Cs3NbF8 in P6_3mc by r2SCAN -> distance to the next valence band 0.06 eV
scheelite-type rubidium periodate by r2SCAN -> distance to the next valence band 0.00 eV
Ti4OS8Cl6 in C2/c by r2SCAN+rVV10 -> distance to the next valence band 0.00 eV
Ca2LuSbO6 in R-3 by r2SCAN -> distance to the next valence band 0.11 eV
Ca2H2Te in I4/mmm by r2SCAN -> distance to the next valence band 0.95 eV
C19H13BrO2 in P2_1 by r2SCAN+rVV10 -> distance to the next valence band 0.00 eV
NH4CsBr2 in I41/amd by r2SCAN -> distance to the next valence band 0.00 eV
C20H17F5N2O2 in P1 by r2SCAN+rVV10 -> distance to the next valence band 0.22 eV